Calculated properties

Task: estimate the PBEsol result for the tetragonal BaZn2Si2(100) surface (#139) (4.4 Å slab).
Answer: electron work function 3.1 eV